With mBEEF, we obtain for the (100) facet of SrCo2Ga2 (space group I4/mmm) (t_film = 8.3 Å) a vacuum work function of 3.7 eV.